Simulation summary

With TASK, we obtain for an O vacancy near the interface of amorphous SiO2 on amorphous InGaZnO4 (model 2) (0.5 Å into the amorphous InGaZnO4 from interface 1) (remark: one site in one model; a metastable level in HSE06; the glass itself may hold the carrier; includes a wider rearrangement of the stack; the carrier is trapped on other atoms nearby; the same calculation in HSE06 missed its lab check) a thermodynamic charge-state transition energy (-1/-2) measured from the valence band top of amorphous InGaZnO₄ of 2.05 eV.
With HSE, we obtain for an O vacancy plus added NH near the interface between amorphous Al₂O₃ and the amorphous InGaZnO₄ beneath it (0.4 Å into the amorphous Al2O3 from interface 2) (remark: one site in one model; a metastable level; the passivant doesn't stay bonded at the defect; includes a wider rearrangement of the stack; an unsure charge correction; this method missed its lab check) a thermodynamic charge-state transition energy (+5/+4) measured from the valence band top of amorphous InGaZnO₄ of 2.58 eV.